First-principles data

ScCuSi (space group Pmma) by r2SCAN -> net magnetic moment μ 0.00 μ_B/atom
ZnGe2As2S2 (space group P-3m1, No. 164) by HSE06 -> calculated minimum vertical gap between the valence and conduction bands 2.03 eV